Computed values

formula	symmetry	method	result
AgSb4	P21/c	r2SCAN+rVV10	D(E_F) with spin-orbit interaction 0.32 per eV per atom
Cu2CoFe3P6O24	R3	r2SCAN+U	energy above the hull (EAH) 83 meV/atom; density 3.61 g/cc
La2MoO10Se2	P-1	DFT (r2SCAN)	r²SCAN energy gap without spin-orbit interaction 3.64 eV
Ti3NiAl3Si2	P-62m	DFT (r2SCAN)	interband contribution to ε_2 at 3 eV 18; interband contribution to ε_2 at 5 eV 12
Zn3Au9Mg2	C222	DFT (r2SCAN)	interband contribution to ε_2 at 0.5 eV 73; interband contribution to ε_2 at 0.75 eV 47; interband contribution to ε_2 at 1 eV 45; interband contribution to ε_2 at 1.25 eV 42; interband contribution to ε_2 at 1.5 eV 30; interband contribution to ε_2 at 2 eV 14
TiF4	P-1	r2SCAN+rVV10	volume per atom 12.8 Å3/atom
La2AgZn3Sn4	P-4m2	DFT (r2SCAN)	density 7.37 g/cc
Ga3Zn4Pt4	Immm	DFT (r2SCAN)	principal component of the electric field gradient at the zinc site -6.19 ×10²¹ V/m²; EFG asymmetry parameter η at the Zn site 0.31; modulus of the zinc nuclear quadrupole coupling e²Qq/h 18.3 MHz; highest Zn NQR frequency 5.38 MHz
Zr6Ba2BBr17	I4/m	r2SCAN+rVV10	occupied Br 4p band center relative to the valence band maximum -3.71 eV
ScCu2GdO4	P-3m1	DFT (r2SCAN)	ab-plane effective electron mass 1.1 m₀; electron effective mass along c 3.4 m₀
AuPt4	Immm	DFT (r2SCAN)	Pt–Pt nearest-neighbor distance 2.76 Å; Au–Au nearest-neighbor distance 2.82 Å
SnPt6Mn	P4/mmm	DFT (r2SCAN)	resistivity × MFP, worst axis 11.3 ×10⁻¹⁶ Ω m²; current spin polarization 16 %